Simulation summary

Formula  Symmetry  System  Method  Remark  Result
zircon-type hafnium orthosilicate  -  V_O–B_Si complex, charge 0, spin 1/2, about Cs symmetry, nucleus: Si with 4 O at 1.62 to 1.64 Å, 2.95 Å from the atom with the most spin  DD-PBE0 on HSE06 geometries  the isotropic part lacks core polarization  ²⁹Si Fermi contact term -34.0 MHz; ²⁹Si anisotropic HFCC A_aniso (A∥ = A_iso + 2A_aniso) -0.86 MHz
Be-doped wurtzite ZnO with Be on 8.33% of cation sites  -  (0001) growth plane, +3% biaxial strain, disorder represented by a single quasi-random Zn44Be4O48 supercell  r2SCAN+rVV10  -  effective coordination number of zinc 4.0; average bond distance of Zn to its bonded neighbors 1.986 Å; effective coordination number of beryllium 4.0; average bond distance of Be to its bonded neighbors 1.709 Å; effective coordination number of oxygen 3.8; average bond distance of O to its bonded neighbors 1.943 Å
amorphous gallium zinc oxide with an atomic Ga:Zn ratio of 2:1  -  metal atom (of those within 4 Å) whose 1s level changes most at interstitial H (charge +1)  HSE06 on r2SCAN geometries  such values missed their lab check; a learned potential made the glass; some sites include a lasting rearrangement of the glass  average absolute value of e²qQ/h (C_Q) for ⁶⁷Zn at 13 such sites occupied by zinc 26.9 MHz; minimum absolute nuclear quadrupole coupling constant C_Q of zinc-67 among 13 sites where that atom is zinc 11.0 MHz; maximum magnitude of the ⁶⁷Zn quadrupolar coupling constant C_Q over 13 sites where that atom is Zn 43.7 MHz; 1σ spread in the magnitude of C_Q(⁶⁷Zn) across 13 Zn sites 8.9 MHz; mean absolute ⁷¹Ga quadrupolar coupling constant C_Q over 19 sites where that atom is Ga 19.5 MHz; lowest absolute value of e²qQ/h (C_Q) for ⁷¹Ga among 19 such sites occupied by gallium 6.8 MHz
amorphous In-Zn oxide (In:Zn = 1:5)  -  Zn atom (with a share of the trapped electrons; neighbours O at 2.01, 2.08 and 2.15 Å; nearest metal In at 2.61 Å; 5.16 Å from the defect) at interstitial H (charge -1; as a hydroxyl; nearest metals Zn at 2.3 Å, Zn at 2.5 Å, Zn at 2.5 Å, Zn at 2.5 Å and In at 2.8 Å)  LAK on r2SCAN geometries  such values missed their lab check; a learned potential made the glass; it may ionize in a larger cell; metals trap two of the electrons, and in HSE06 such forms are almost never as stable as charge +1; includes a lasting rearrangement of the glass  nuclear quadrupole coupling constant C_Q of ⁶⁷Zn -15.7 MHz; η_Q 0.12
La,V-codoped polar orthorhombic Hf0.5Zr0.5O2 (Pca2₁) with 9.38% La and 9.38% V on the cation sites  -  0 GPa, Hf13Zr13La3V3O64 quasirandom supercell, single configuration  DFT-LDA  not checked against measurements  ε_∞ (mean) 5.61
CoSi2 (cobalt disilicide)  Fm-3m  decohesion at a (111) layer of niobium atoms substituting for cobalt, CaF2-type structure, Nb areal density 2.05 nm⁻² or 1 per 4 in-plane primitive cells, neutral supercell, cut between layers spaced 1.53 Å, Si outermost on both faces  r2SCAN+rVV10 on r2SCAN geometries  not checked against measurements  change in relaxed work of separation per Nb atom (bulk-to-surface segregation energy, negative if embrittling) -1.29 eV; relative shift of the relaxed separation work from the pure-crystal value -11.0 %; relaxed cleavage energy (sum over both faces) 3.42 J m-2
AlH2(iPr-amd) adsorbed on Al-terminated Ni2Al3(10-11)  -  iPr-amd: N,N'-diisopropylacetamidinate  rev-vdW-DF2  this method missed its lab check on binding energies  adsorption Gibbs free energy ΔG_ads(T, p) at T = 200 °C and p = 10 Pa, harmonic approximation -0.49 eV; adsorption Gibbs free energy ΔG_ads(T, p) at T = 300 °C and p = 10 Pa, harmonic approximation -0.15 eV; adsorption Gibbs free energy ΔG_ads(T, p) at T = 400 °C and p = 10 Pa, harmonic approximation 0.19 eV
a-HfO2 (6.7 OH/nm²)  -  surface Hf atom (bonded to 6 O, and to O of the adsorbate; 3.0 Å below the adsorbate-free surface's top heavy atom) beside the adsorbed product of the step O-H* + Ti(OiPr)4 → O-Ti(OiPr)3* + iPrOH, adsorbed at an areal density of 0.84/nm²  r2SCAN+rVV10  one small patch, and a learned potential made the glass; the product may have lower forms  min. Hf-O bond distance 2.06 Å; longest Hf–O bond length 2.26 Å; Hf(surface)-O(adsorbate) bond distance 2.16 Å
the reaction RuF5* + H* → RuF4* + HF* on Ru/Si-terminated CsCl-type RuSi(110) precovered with 10.3 H per nm²  -  0.97 nm² cell  RPBE//rev-vdW-DF2  the layer rearranges into a higher form than its reference, and a lower one may exist; it may split as it lands; an adsorbed state may be short-lived; the barrier may be far too high, as the path may not begin at the reactant's lowest pose; the surface itself rearranges; a lower path, on which other bonds change too, may exist  activation energy relative to the separately adsorbed reactants 2.74 eV
corundum (aluminium oxide)  -  As_Al, M_tot = 1 μ_B at q = +1, M_tot = 0 μ_B at q = 0  HSE06 + one-dimensional multiphonon theory  one charge is never the lowest (negative U); such values missed their lab check badly, and real capture can be far faster  σ_p (direct multiphonon, 300 K, q = 0) 1e-20 cm²; σ_p (direct multiphonon, 150 K, q = 0) 7.4e-21 cm²; σ_p (direct multiphonon, 450 K, q = 0) 2.7e-20 cm²; direct multiphonon hole capture coefficient at 300 K for the defect in charge state 0 8e-14 cm³/s; activation energy of the hole capture cross section near 300 K for charge state 0 0.04 eV
loss of one O atom from adsorbed RuO4 to the Ru(10-15) surface, leaving RuO3* and O*, at a CO precoverage of 8.9 per nm²  -  1.35 nm² of surface per periodic cell  optB88-vdW//rev-vdW-DF2  the same calculation in rev-vdW-DF2 missed its lab check on clean surfaces' barriers; the layer rearranges into a higher form than its reference, and a lower one may exist; the barrier may be too high, as the path starts above the reactants' lowest state; the search may have missed a lower arrangement of the layer; the saddle is mainly another motion than the bond's breaking  E_a from the adsorbed reactant 0.52 eV
amorphous InGaZnO4 with a surface OH density of 6.9 nm⁻²  -  band of the rock of CH3 bonded to C (the 2nd highest in wavenumber of 3 such; 2 modes per cell) at the reacting site before the step O-H* + O-SiH2(NHtBu)* → (O)2SiH2* + tBuNH2 (earlier: SiH2(NHtBu)2 binds at O-H and loses NHtBu as tBuNH2), cell covering 1.2 square nanometres  r2SCAN+rVV10  not checked against measurements; one small patch, and a learned potential made the glass  per-cell infrared absorption intensity for light polarized normal to the surface 1.6 km/mol